Calculated properties

[HSE06 on r2SCAN geometries] amorphous InGaZnO4, O atom (bonded to 1 In and 2 Ga; 2.78 Å from the defect) at an O vacancy (charge 0; the missing O was bonded to 1 Ga and 3 Zn; nearest metals Ga at 1.5 Å, Zn at 1.5 Å, Zn at 2.6 Å, Zn at 2.7 Å and Ga at 3.6 Å) (remark: such values missed their lab check; a learned potential made the glass): C_Q(¹⁷O) = 5.61 MHz
[r2SCAN + T-matrix and Boltzmann transport] wurtzite AlN [P63mc], As on N's site, charge +2, 2 unpaired electrons, no free-carrier scattering, 1e20 defects/cm³ (remark: this method missed its lab check on dopants that give free carriers; leaves out scattering by the defect's spin or reorientation; rough, as its electronic state depends on the k-points): avg. phonon-defect scattering rate (ΔM only, f = 2 THz) = 0.69 ns⁻¹, avg. phonon-defect scattering rate (ΔM only, f = 3 THz) = 4.6 ns⁻¹, avg. phonon-defect scattering rate (ΔM only, f = 4 THz) = 24 ns⁻¹, avg. phonon-defect scattering rate (ΔM only, f = 6 THz) = 190 ns⁻¹, avg. phonon-defect scattering rate (ΔM only, f = 8 THz) = 60 ns⁻¹, avg. phonon-defect scattering rate (ΔM only, f = 12 THz) = 84 ns⁻¹
[rev-vdW-DF2] SiHI2 adsorbed on NiSi(111) exposing both Ni and Si atoms (remark: some starts fell apart, so it may be short-lived): Bader charge on the adsorbate (net) = -0.05 e, work function change upon adsorption at one adsorbate per 1.16 nm² = -0.15 eV, highest adsorbate normal-mode frequency (harmonic approximation) = 2099 1/cm
[r2SCAN ΔSCF on r2SCAN+rVV10 geometries] clean α-Al2O3(0001), surface Al atom (bonded to 5 O; 1.6 Å below the adsorbate-free surface's top heavy atom) beside reacted WF6 (split into F4W (on Al and O) and 2 × F (on Al)), surface concentration Γ = 0.73 nm⁻² (remark: its lab check passed, but had no case like this; other products may be lower): Al 2p3/2 chemical shift referenced to the substrate's own Al 2p3/2 line = 0.85 eV, Al 2p3/2 XPS shift due to initial-state effects, measured from the substrate's own peak = 0.76 eV, Al 2p3/2 XPS shift due to final-state effects, measured from the substrate's own peak = 0.09 eV
[HSE06 ΔSCF on r2SCAN geometries] amorphous In-Ga-Zn-O (In:Ga:Zn = 5:1:6), In atom (neighbours O at 2.05, 2.13, 2.14, 2.18 and 2.19 Å; nearest metal Ga at 3.05 Å; 3.72 Å from the defect) at interstitial H (charge +1; as a hydroxyl; nearest metals Zn at 2.4 Å, Zn at 2.4 Å, In at 2.5 Å, Zn at 2.8 Å and In at 2.9 Å) (remark: not checked against measurements; a learned potential made the glass; without the cell's charged background, about 0.2 eV higher per unit of positive charge): indium 3d core-level binding energy minus its mean value in the film without defects = 0.10 eV
[DD-RSH-CAM] zinc-blende GeSi [No. 216], Fe atom occupying a Si lattice site (Fe_Si) (remark: this method missed its lab check on levels): E_ZPL (electron capture, initial charge 0) = 0.52 eV, relaxation energy for electron capture in charge state 0 = 0.07 eV, luminescence band maximum for radiative capture of an electron by the defect with charge 0 = 0.45 eV, photoluminescence linewidth at 300 K for recombination of a conduction-band electron with the defect in charge state 0 = 0.14 eV
[PBEsol on HSE06 geometries] MgO [Fm-3m], N on O's site next to a vacancy of Mg, charge -2, spin 1/2, about C4v symmetry, nucleus: Mg with 5 O at 2.07 to 2.11 Å and 1 N at 2.10 Å, 2.1 Å from the atom with the most spin (remark: the isotropic part lacks core polarization): ²⁵Mg isotropic hyperfine coupling constant = -15.5 MHz, b(²⁵Mg) = (A∥ − a)/2 = -2.56 MHz
[r2SCAN] rhombohedral YOF [No. 166], Ru atom occupying an Y lattice site (Ru_Y): closest ruthenium–oxygen distance, charge state 0 = 1.90 Å, off-center displacement of Ru (charge state 0) = 0.86 Å, closest ruthenium–oxygen distance, charge state -1 = 1.95 Å, off-center displacement of Ru (charge state -1) = 1.01 Å, closest ruthenium–oxygen distance, charge state -2 = 2.03 Å, off-center displacement of Ru (charge state -2) = 1.10 Å
[RPBE] hcp Ru [P63/mmc], H migration by the interstitial mechanism, path: the lowest for long-range travel along one line (remark: the same calculation in PBEsol missed its lab check): migration volume ΔVm = ∂Em/∂P = 1.1 Å3, strain derivative of the migration barrier for biaxial strain in the (001) plane (tensile positive) = -71 meV/%, dE_m/dε (uniaxial stress ∥ [100], tensile ε > 0) = -26 meV/%
[transition-state theory on rev-vdW-DF2//r2SCAN+rVV10] clean TiN(100) surface, reaction APTES → Si(OEt)2(C3H8N)* + OEt* (APTES = (3-aminopropyl)triethoxysilane), in-plane cell area 1.16 nm², pressure of the gas 10 Pa (remark: this method missed its lab check on sticking probabilities; crowded by its periodic images; the product can fall back, so it assumes a further step that takes 1 s; the product is barely a minimum): log10(r_net / s⁻¹) per site at 150 °C, competing reactions neglected = -6.6, log10(r_net / s⁻¹) per site at 250 °C, competing reactions neglected = -4.8, log10(r_net / s⁻¹) per site at 350 °C, competing reactions neglected = -3.7, log10(r_net / s⁻¹) per site at 450 °C, competing reactions neglected = -4.4
[HSE06-D3(BJ)//r2SCAN+rVV10] wurtzite CoO(0001) with 5.7 bridging OH per nm² (a model of cobalt's native oxide), reaction MoCl5 → MoCl5* (between the inhibitors) at a full inhibitor layer of aniline (bound by aniline + OH* → C6H6N* + H2O; 3.6 per nm²), 1.40 nm² cell (remark: not checked against measurements): ΔE, separated reactants → adsorbed products = -2.77 eV
[ωB97M-V/SMD//B3LYP-D4] rupture of the Si–N linkage upon OH⁻ attack on Si(NHSiH3)3–NH2 (a molecular model of silicon nitride) in aqueous media, associative pathway, 3 additional explicit waters, etchant concentration 1 mol/L (remark: this method missed its lab check; ωB97M-V's Si-N barriers are far below those from measured etch rates): gas-phase electronic term ΔE‡_gas of the Gibbs energy of activation at 25 °C = -81.3 kJ mol⁻¹, ΔΔG‡_solv (continuum model, 25 °C) = 64.0 kJ mol⁻¹, ZPE part of the Gibbs barrier (25 °C) = 12.8 kJ mol⁻¹, thermal enthalpy component of the free energy barrier at 25 °C = -2.9 kJ mol⁻¹, entropic component of the activation free energy (−TΔS, 25 °C) = 61.1 kJ mol⁻¹